DFT results

Mg4HfN4 (P-1) / r2SCAN meta-GGA / D_calc 4.97 g/cm^3 / decomposition energy (negative if stable) 109 meV per atom / cohesive energy of the solid 4.75 eV per atom
monoclinic In4WO5 (P2_1/c) / r2SCAN meta-GGA / volume 16.6 Å³ per atom